Calculated properties

1. tetragonal BTO (P4mm), 7.5 GPa: hybrid DFT (HSE06) computed band gap Eg 3.2 eV [experiment: BaTiO3 (tetragonal, P4mm) at ambient pressure: band gap 3.3 eV]
2. SnPtTe4 (P3m1): PBE+D3(BJ) C33 64.19 GPa, C44 10.23 GPa, VRH Poisson's ratio 0.350
3. Rb2KVF6 (Fm-3m), -1.2% [111] uniaxial strain: WC density of states within about 0.2 eV of the Fermi energy 0.755 states/eV per atom, electron spin polarization in an energy window around EF 100 %, highest spin magnetic moment among all atomic sites 1.493 μ_B
4. ordered Sn0.5Ge0.5Sb2Te4 (C2/m), (100)-plane biaxial strain: -1%: rev-vdW-DF2 (remark: doubtful: the gap is so narrow that the bands may be crossed or inverted) computed min. direct gap 0.142 eV
5. Ba3ZrTi2O9 (P4mm): MACE-MPA-0+D3(BJ) (machine-learned potential) mean atomic volume 14 A^3/atom
6. Co6BP (C2): DFT-PBE enthalpy of formation -0.3 eV per atom
7. LaYO3 (lanthanum yttrium oxide) (P3m1), (10-10)-plane biaxial strain: +3%: mBJ computed band gap Eg 4.9 eV
8. BiSbSe3, sheet, +2.4% biaxial strain in its plane: DFT-PBEsol electron affinity χ 5.5 eV
9. TlGaS2 (thallium gallium disulfide) (P-6m2): r²SCAN+rVV10 (remark: doubtful: it includes the strain energy of another functional's geometry) enthalpy of formation -0.5 eV per atom
10. NbSSe, 2D form, biaxially strained in plane by +1%: GFN1-xTB (tight binding) density of states within about 0.2 eV of the Fermi energy 1.553 states/eV per atom, E_strain 1.603 meV atom⁻¹, average in-plane stress σ2D (+ tensile, − compressive) 0.691 N/m
11. MoReSe4, 2D form, uniaxially strained by +0.75% along a shortest lattice vector: rev-vdW-DF2 electron work function 4.5 eV
12. ordered Ge0.5Si0.5O2 (Cmmm), -2% [100] uniaxial strain: HSE06@PBE computed band gap Eg 4.7 eV
13. KLaNbRuO6 (F-43m), +1.5% [111] uniaxial strain: DFT-PBEsol mean atomic volume 12 A^3/atom
14. ordered In0.5Ga0.5S0.25Se0.75 (P3m1), (0001)-plane biaxial strain: +2%: PET-MAD-S 1.6+D3(BJ) (machine-learned potential) E_strain 6.198 meV atom⁻¹, average in-plane stress (σxx + σyy)/2 (tensile > 0) 1.841 GPa
15. AlBNAs (P-6m2): PET-OMat-S+D3(BJ) (machine-learned potential) enthalpy of formation -0.2 eV per atom
16. ordered MoS0.5Se1.5 (P3m1): PBE0 computed min. direct gap 2.452 eV